DFT results

Within HSE06, a Bi-for-S substitution (next to 6 Mg) in Cd1 Mg6 S8 Zn1 in P4/mmm (1 in 16) (remark: doubtful) is found to have a net spin moment of the cell of 1 μB and a largest spin moment on one atom of 0.339 μB.

Within r2SCAN, a neutral Ag vacancy (site 4 of 7) in PtPdAg14 in Amm2 (32-atom cell) is found to have a density of states within about 0.4 eV of the Fermi level of 0.294 states/eV per atom.

Ga3 Pd1 Sn1(010) surface in P21/m (7.8 Å film) was studied in r2SCAN, where its work function equals 4.29 eV.

A Hg-for-In substitution in damiaoite (PtIn2) (1 in 16) was studied in HSE06, where its density of states within about 0.4 eV of the Fermi level equals 0.354 states/eV per atom.

Within BLYP+D3(BJ), the (001) surface of Ag2SeO4 in Fddd (12.5 Å film) is found to have an electron affinity of 5.15 eV.

Hf6 Hg1 Pb2 in P-62m was studied in r²SCAN+rVV10, where its energy of formation equals -0.11 eV/atom.

ZrVAt6 in P-31m was studied in r²SCAN+D3(BJ), where its lattice constant a equals 7.395 Å and its lattice constant c equals 6.876 Å.

A Ga-for-Zn substitution in Nb6 W1 Zn1 in I4/mmm (1 in 4) was studied in v2-sregTM, where its density of states within about 0.4 eV of the Fermi level equals 0.993 states/eV per atom.

A thin film exposing the (100) face of Ba2 Cu2 O3 (about 13 Å thick (on the ordered crystal's own axes), with Pb for the outermost Ba) was studied in HISS, where its electron affinity equals 3.16 eV.

Within AM05, neutral interstitial Li in Au1 O3 Sc1 in Cmmm (30-atom cell, from the pure elements) (remark: doubtful: it includes the strain energy of another functional's geometry) is found to have a defect formation energy of -2.04 eV.

Neutral interstitial O in Cl6 Fe1 Fr2 Na1 in Fm-3m (30-atom cell) was studied in B3LYP, where its calculated widest gap near the Fermi level equals 2.865 eV, its calculated gap between filled and empty levels equals 2.865 eV, its net spin moment of the cell equals 17 μB and its largest spin moment on one atom equals 4.114 μB.

Ba2 Mg3 Pt2 in C2/m was studied in MACE-MPA-0 (machine-learned potential), where its energy of formation equals -0.60 eV/atom.

Lu substituting for La (site 1 of 2) in La2TaNbO8 in P2 (1 in 4) was studied in r2SCAN, where its lattice constant a equals 5.245 Å, its lattice constant b equals 5.632 Å, its lattice constant c equals 5.436 Å, its mean distance from the doped site to its 8 nearest neighbours equals 2.397 Å and its change in volume per atom equals -3.475 %.

Within PBEsol0, a neutral S-on-Pb antisite (site 4 of 4) in Pb7 S8 Sn1 in P4/mmm (32-atom cell) (remark: doubtful: the moment doesn't fit the electron count, so bands are partly filled on this k-mesh) is found to have a calculated gap between filled and empty levels of 0.000 eV, a net spin moment of the cell of 2.737 μB and a largest spin moment on one atom of 1.130 μB.

A Na-for-K substitution in KNbO3 (potassium niobate) in P4mm (1 in 8) was studied in LDA (remark: doubtful: it includes the strain energy of another functional's geometry), where its substitution energy equals 0.53 eV.

S2 Si1 Te3 Y6(100) surface in C2/m (10.0 Å film) was studied in N12, where its density of states within about 0.2 eV of the Fermi level equals 0.684 states/eV per atom.

C8 Mo1 Si7 in I-4m2 was studied in optB88-vdW, where its density of states within about 0.4 eV of the Fermi level equals 0.207 states/eV per atom, its spin polarisation near the Fermi level equals -3.08 % and its largest spin moment on one atom equals 1.271 μB.

Within LDA, a Cr-for-Zr substitution in rock-salt zirconium nitride (12.5% Cr) is found to have a density of states within about 0.4 eV of the Fermi level of 0.408 states/eV per atom, a spin polarisation near the Fermi level of -0.38 %, a net spin moment of the cell of 1.239 μB and a largest spin moment on one atom of 1.514 μB.

The (001) surface of Au4Cu2Zn3 in C2/m (11.8 Å film) was studied in PBEsol, where its work function equals 4.69 eV.

Within PBEsol, Ni3 Pt2(101) surface in I4/mmm (7.9 Å film) is found to have a work function of 5.02 eV.

A sheet of Sb6Se2Te7 in Cm (1 layer) was studied in rVV10 (remark: doubtful), where its electron affinity equals 4.55 eV.

Ir2 Ti1(100) surface in Cmmm (5.8 Å film) was studied in LDA, where its density of states within about 0.2 eV of the Fermi level equals 1.057 states/eV per atom.

Within r2SCAN, the (001) surface of MgAgF4 in P21/c (10.8 Å film) is found to have a calculated band gap of 0.00 eV.

Within r2SCAN, Al2 Ir2 Ni1 Ru3(110) surface in P4/mmm (3.9 Å film) is found to have a mean distance to the nearest neighbour of 2.500 Å, a distance between the film's outermost nuclei of 2.195 Å and a shortest distance between two atoms of 2.458 Å.

Ti4AlN3 in P63/mmc was studied in PBEsol+DMFT, where its largest lasting moment of a d shell in the paramagnet equals 0.081 μB and its largest instantaneous moment of a d shell equals 1.537 μB.

A neutral Ge-on-Cl antisite (site 2 of 2) in Cl6 Ge1 Li2 Pb1 in R3 (40-atom cell) was studied in r²SCAN+rVV10, where its calculated widest gap near the Fermi level equals 1.403 eV and its calculated gap between filled and empty levels equals 1.113 eV.

Neutral interstitial Cu in tetragonal CsAgCl2 (32-atom cell, from the pure elements) was studied in r2SCAN, where its defect formation energy equals 3.12 eV.

Fe4 Mn2 Ni3 Pt3 in P4mm was studied in LDA (remark: doubtful: differences from other cells or methods may come from unequal k-meshes, smearings or other settings), where its largest spin moment on one atom equals 3.221 μB.

Within BEEF-vdW, a Ni-for-Ga substitution in InGaO3 II (1 in 8) is found to have a net spin moment of the cell of 1.001 μB and a largest spin moment on one atom of 0.749 μB.

Within HSE06, a neutral Li interstitial in Ga3Al2N2P3 in I-4m2 (50-atom cell) is found to have a calculated widest gap near the Fermi level of 0.611 eV and a calculated gap between filled and empty levels of 0.000 eV.

A Ga-for-Pt substitution (next to 6 Se) in Pt4 S4 Se3 Te1 in P3m1 (1 in 12) was studied in GFN1-xTB (tight binding), where its density of states within about 0.4 eV of the Fermi level equals 0.383 states/eV per atom.

Within PBE0, Ca1 Ge1 O5 Ti1 in C2/c is found to have a calculated widest gap near the Fermi level of 5.277 eV and a calculated gap between filled and empty levels of 5.277 eV.